Simulation summary

formula & symmetry & theory & result \\
\hline
RbBaSb (rubidium barium antimonide) & No. 194 & GAM & Hill-averaged shear modulus G$_{H}$ 10.21 GPa; E$_{Hill}$ 25.65 GPa; elastic constant C$_{11}$ 31.14 GPa; elastic constant C$_{12}$ 15.53 GPa; elastic constant C$_{13}$ 10.20 GPa; elastic constant C$_{33}$ 25.41 GPa \\
BiLaO$_{2}$Cl$_{2}$ & No. 99 & GGA-PBEsol & Hill-averaged shear modulus G$_{H}$ 33.43 GPa; E$_{Hill}$ 87.23 GPa; elastic constant C$_{11}$ 139.3 GPa; elastic constant C$_{12}$ 60.39 GPa; elastic constant C$_{13}$ 50.64 GPa \\
Ti-Ru-Pd-Ga compound TiRuPdGa & No. 119 & PET-OMat-S (machine-learned potential) & Hill-averaged shear modulus G$_{H}$ 69.79 GPa; E$_{Hill}$ 185.7 GPa; elastic constant C$_{11}$ 247.2 GPa; elastic constant C$_{12}$ 139.8 GPa; elastic constant C$_{13}$ 159.7 GPa; elastic constant C$_{33}$ 228.4 GPa \\
LiAg5Sb2O8 & P-4 & r²SCAN & Hill-averaged shear modulus G$_{H}$ 12.79 GPa; E$_{Hill}$ 36.14 GPa; ω$_{max}$(Γ) of the simulation cell 688.7 cm-1; ν$_{H}$ 0.413; polycrystalline longitudinal sound velocity 3.650 km/s; transverse wave speed c$_{T}$ in a polycrystalline solid 1.407 km/s \\